r²SCAN+rVV10 run on (SF3)(BF4) (R3), (11-26) surface finished: surface energy = 0.2 J/m²
PBEsol run on HfBeSi (P63/mmc) finished: bulk modulus = 154 GPa
r²SCAN+rVV10 run on Y2BC(40-3) surface (C2/m) finished: work function = 3.2 eV
r²SCAN+rVV10 run on CdIn2PbP4 (I-42m), nonmagnetic calculation finished: formation energy = -0.2 eV per atom
PBEsol with the coupling to phonons run on Hf2Ti3NbN6 (C2/m) finished: Sommerfeld coefficient γ = 22.48 mJ/(mol K²)
ensemble Monte Carlo (on r²SCAN's valleys corrected by HSE06) run on In6AsP5 (P31m), bands: hse06, direction: fastest, kelvin: 300, field: 100, length: 50 finished: mean velocity of electrons over their first 50 nm at 100 kV/cm = 5.42 10⁷ cm/s, electron mobility along the field by Monte Carlo = 5400 cm²/(V s)
HSE06 run on AgZn2BO4 (I-42m) finished: formation energy = -1.5 eV per atom
r2SCAN run on KGaO2 (Pna21) finished: magnetic moment = 0.0 μB per atom
r2SCAN run on NbFeSb (F-43m) finished: computed least direct gap = 1.39 eV
r2SCAN run on Cd2AsI (I-42d) finished: shear modulus = 10 GPa, Young's modulus = 28 GPa
HSEsol run on Ir2Si3S (P21) finished: formation energy = -0.6 eV per atom
ensemble Monte Carlo (on r²SCAN's valleys corrected by HSE06) run on Be2GeO4 (I-42d), bands: hse06, direction: fastest, kelvin: 300, field: 100, length: 50 finished: mean velocity of electrons over their first 50 nm at 100 kV/cm = 0.93 10⁷ cm/s, electron mobility along the field by Monte Carlo = 180 cm²/(V s)